| compound | theory | result |
|---|---|---|
| Zr(CH3)2Cp2 adsorbed on Al-terminated D023-ZrAl3(110) | rev-vdW-DF2 | closest C(ads)–Al(surf) contact 2.12 angstrom; longest Zr-C bond length in the adsorbate 2.55 angstrom; Zr-H bond length of the adsorbed species 2.30 angstrom; maximum C-C bond length within the adsorbate 1.43 angstrom |
| cyclo[CCCH2CHCHCHCHCH2] on the Al/Cu-terminated θ-CuAl2(101) surface | rev-vdW-DF2 | closest C(ads)–Al(surf) contact 1.98 angstrom; closest C(ads)–Cu(surf) contact 2.15 angstrom; maximum C-C bond length within the adsorbate 1.54 angstrom |